Calculations on Cu on Ti's site in anatase TiO2 [I41/amd] (in its lowest form at each charge) with HSE (remark: an unsure charge correction; the supercell may bias an open shell's anisotropy; not checked against measurements) yield a ΔE_form at ε_vol = +1.5% (hydrostatic), q = -1, E_F at VBM of 9 meV, a ΔE_form (+2% biaxial strain, (001) plane, q = -1, E_F at VBM) of -126 meV and a change in defect formation energy at +1% strain under uniaxial stress along [100], charge state -1, Fermi level at the VBM of -24 meV.